Computed values

Task: estimate the HSE06 result for B19 MoRh (+3% shear deformation between [100] and [001]).
Answer: calculated band gap 0.0 eV
Experimentally, unstrained MoRh (phase not stated) has a band gap of 0 eV (a metal, no gap).

Q: What does PBEsol give for LuAuSSe [R-3m] (lattice parameters set to LuAgSSe values)?
A: The calculated band gap is 0.7 eV.